First-principles data

Task: estimate the PBEsol ΔSCF on r²SCAN+rVV10 geometries result for a C atom (in C8H19HfN2O2; bonded to 2 H, N and C; one of 2 alike) of the adsorbed product of the step O-Hf(NEtMe)3* + AcOH → O-Hf(NEtMe)2(OAc)* + HNEtMe (earlier: Hf(NEtMe)4 binds at O-H and loses NEtMe as HNEtMe) on α-cristobalite SiO2(101) with 4.9 single silanols per nm² (coverage 0.61 per nm²) (remark: not checked against measurements; the product may have lower forms).
Answer: C 1s BE shift from C with 2 H, N and C as bonded neighbors in TEMAH vapor -0.27 eV